crystal & symmetry & theory & theoretical bandgap [eV] \\
\hline
monoclinic ordered Al0.5Ga0.5GeSe & P2/m & HSE06+D3(BJ) & 1.26 \\